Computed values

[LAK] rhombohedral BiBa2SbO6 (R-3) (remark: doubtful: it includes the strain energy of another functional's geometry): E_mix (ref. BaBiO3 and BaSbO3, both R-3) = -166.4 meV atom⁻¹
[LDA] cubic Al2Pd (Fm-3m): D(E) averaged from about 0.2 eV below to about 0.2 eV above E_F = 0.381 states/eV per atom, mean magnitude of the group velocity on the Fermi surface = 10.59 10⁵ m/s
[LAK] trigonal PtSn2Mo2S10 (P-3m1): total magnetic moment per atom = 0.02 μB/atom
[PBEsol] AgIn2Sn (Cm): V/N = 23.3 A^3/atom
[PET-MAD-S 1.6 (machine-learned potential)] Sr6STeSe4 (C2/m): V/N = 31.3 A^3/atom
[r2SCAN] LaYCuZn (F-43m): volumetric mass density = 6.248 g/cm3, mean nearest-neighbor separation = 3.134 Å, unit-cell parameter a = 7.238 Å, average Cu-site bond length (8 nearest neighbors) = 3.134 Å
[WC] cubic RhLi2Sb (F-43m): bulk modulus B = 89 GPa
[HSE06] Sc2AgIn (P4/mmm), at 1 GPa: calculated E_gap = 0.00 eV
[PBEsol] rhombohedral SnTiMg2O6 (R3): ⟨ε_∞⟩ = 4.432, mean long-wavelength refractive index = 2.105, optical anisotropy Δn (n_e − n_o) = -0.214
[HSE06] monoclinic ordered Ba0.25Sr0.5Ca0.25Se (P2/m), -3% strain along the [100] axis, no transverse cell relaxation: calculated E_gap = 2.82 eV
[r2SCAN] rhombohedral CdMnSe2 (R-3m), with the lattice vectors of MnHgSe2: total magnetic moment per atom = 0.78 μB/atom
[HSE06] zinc-blende beryllium sulfide, +2% strain along the [001] axis, no transverse cell relaxation: calculated E_gap = 4.11 eV; vs observed: unstrained BeS (F-43m): band gap = 5.5 eV